First-principles data

compound	space group	functional	calculated band gap with spin-orbit coupling [eV]
AlSiW	No. 43	r2SCAN meta-GGA	0.00
BaPtSbO6	P312	r2SCAN meta-GGA	0.00
Al₃CuHfIr₂Zr₂	No. 38	r2SCAN meta-GGA	0.00
Ag₂Pd₃Te₈	No. 12	r²SCAN+rVV10	0.00
EuGeIr₂Si	No. 107	r2SCAN meta-GGA	0.00
AuMg₄Pd₇	No. 2	r2SCAN meta-GGA	0.00
ScGaTe2	R-3m	HSE06 hybrid DFT	0.00
Bi₃In₄Sn₄	No. 2	r²SCAN+rVV10	0.00
I₆KSn₂	No. 12	r²SCAN+rVV10	0.00
AlPt₂SiSr	No. 129	r2SCAN meta-GGA	0.00
La8As3TeSe4	R-3m	r²SCAN+rVV10	0.00
S₂SeSn₃	No. 15	r²SCAN+rVV10	0.11
La₆S₅Sn	No. 12	HSE06 hybrid DFT	0.00
AuBa₂Ge₄Zn₃	No. 115	r2SCAN meta-GGA	0.00
AgAuF	No. 156	r2SCAN meta-GGA	0.00
Co₅Hf₆Mn	No. 65	r2SCAN meta-GGA	0.00